Pt4Fe [C2/m, No. 12] was studied in PBEsol+DMFT, where its largest lasting moment of a d shell in the paramagnet equals 2.655 μB and its largest instantaneous moment of a d shell equals 2.865 μB. Within PBEsol+DMFT, PtRu [P4/mmm, No. 123] (shear strain of +4.5% between the [100] and [001] directions) is found to have a largest lasting moment of a d shell in the paramagnet of 0.238 μB, a largest instantaneous moment of a d shell of 1.617 μB and a mass enhancement of the quasiparticles of 1.200. Within PBEsol+DMFT, Co2NiSi3P6 [C2] (at 4 GPa) is found to have a largest lasting moment of a d shell in the paramagnet of 0.279 μB, a largest instantaneous moment of a d shell of 1.406 μB and a mass enhancement of the quasiparticles of 1.349. Zn4VTi [F-43m, No. 216] was studied in PBEsol+DMFT (remark: not the ground state), where its largest lasting moment of a d shell in the paramagnet equals 2.285 μB and its largest instantaneous moment of a d shell equals 2.880 μB. Within PBEsol+DMFT, ZrNiO3 [R-3, No. 148] (+1.5% biaxial strain parallel to (10-10)) is found to have a largest lasting moment of a d shell in the paramagnet of 1.887 μB and a largest instantaneous moment of a d shell of 1.920 μB. MnNa3H6 [R-3, No. 148] (-2.4% biaxial strain parallel to (11-20)) was studied in PBEsol+DMFT, where its largest lasting moment of a d shell in the paramagnet equals 2.228 μB and its largest instantaneous moment of a d shell equals 2.507 μB. Within PBEsol+DMFT, Fe5SiAs [P4/mmm] (-3% biaxial strain in the (001) plane, other dimensions held) is found to have a largest lasting moment of a d shell in the paramagnet of 1.657 μB and a largest instantaneous moment of a d shell of 2.197 μB. Within PBEsol+DMFT, WV4C4 [I4/m, No. 87] is found to have a largest lasting moment of a d shell in the paramagnet of 0.068 μB, a largest instantaneous moment of a d shell of 1.737 μB and a mass enhancement of the quasiparticles of 1.144. Within PBEsol+DMFT, TiMnRhGe [F-43m] (-0.8% biaxial strain in the (001) plane) is found to have a largest lasting moment of a d shell in the paramagnet of 0.084 μB and a largest instantaneous moment of a d shell of 1.793 μB. ordered Ta0.5Nb0.5N [Cmc2_1, No. 36] was studied in PBEsol+DMFT, where its largest lasting moment of a d shell in the paramagnet equals 0.000 μB, its largest instantaneous moment of a d shell equals 1.564 μB and its mass enhancement of the quasiparticles equals 1.042. Within PBEsol+DMFT, Mg2Ni4AsP3 [Amm2] (+5.4% shear strain between [100] and [001]) is found to have a largest lasting moment of a d shell in the paramagnet of 0.051 μB, a largest instantaneous moment of a d shell of 0.956 μB and a mass enhancement of the quasiparticles of 1.184. Within PBEsol+DMFT, RhTa [P4/mmm, No. 123] is found to have a largest lasting moment of a d shell in the paramagnet of 0.026 μB, a largest instantaneous moment of a d shell of 1.251 μB and a mass enhancement of the quasiparticles of 1.034.